| Formula | Symmetry | System | Functional | Remark | Result |
|---|---|---|---|---|---|
| reactant complex (RC) for the ligand-exchange reaction Zn(C2H5)2 + Al(CH3)3 → Zn(C2H5)(CH3) + Al(C2H5)(CH3)2 in the gas phase | - | total electron spin 0 | r2SCAN-D4//ωB97X-D3(BJ) | not checked against measurements | enthalpy relative to the separated reactants at 298 K -46.6 kJ mol⁻¹ |
| rhodium | Fm-3m, #225 | unsupported 0.67-nm-thick nanosheet with (110) faces, made, 5-atomic-layer-thick film | r2SCAN meta-GGA | magnetic here, unlike the bulk, perhaps spuriously | relaxed interlayer distance between layers 1 and 2 from the top 1.169 Å; relaxed interlayer distance between layers 2 and 3 from the top 1.401 Å; relaxed interlayer distance between layers 3 and 4 from the top 1.401 Å |